Simulation summary

A surface Cu atom (bonded to 9 Cu, and to Al of the adsorbate; 0.1 Å below the adsorbate-free surface's top heavy atom) beside intact adsorbed AlMeCl2 on bare Cu(111) (coverage 1.14 per nm²) was studied in r2SCAN ΔSCF on r2SCAN+rVV10 geometries (remark: its lab check passed, but had no case like this), where its Cu 2p3/2 core-level binding energy (CLBE, Fermi-level reference, aligned to one measured peak) equals 932.94 eV, its binding energy offset of the copper 2p3/2 photoemission peak from the substrate's own peak equals 0.14 eV, its initial-state contribution to the substrate-referenced copper 2p3/2 binding-energy shift equals 0.18 eV and its relaxation contribution to the Cu 2p3/2 chemical shift with respect to the substrate peak equals -0.04 eV.